Computed values

Crystal, Space group, Functional, Result
C15H15FN2OS, Cc, r²SCAN+rVV10, energy separation between the two highest valence bands 0.21 eV
BaLa3(BO3)4, R32, r²SCAN, net spin moment 0.05 μB/atom
Sc2HfFe9, R-3m, r²SCAN, enthalpy of formation -0.10 eV atom⁻¹
KBaMoF6, P-31c, HSE, largest sphere-integrated Mo moment magnitude 1.74 μ_B
YMgPt2, P4/mmm, r²SCAN, hyperbolic spectral bandwidth Δ(ħω) 0.00 eV; average interband dielectric loss factor ε″ over the 800–2500 nm band 27
Nb3OBr7, P3m1, r²SCAN+rVV10, enthalpy of formation -1.28 eV atom⁻¹
NbVSi2As2, P4mm, r²SCAN, "absorption cross section per particle volume (C_abs/V) for a small sphere immersed in water, 400 to 700 nm 6.6 μm²/μm³; absorption cross section per particle volume (C_abs/V) for a small sphere immersed in water, 700 to 1350 nm 3.0 μm²/μm³"
Rb3YF6, Fm-3m, HSE, calculated bandgap energy 7.87 eV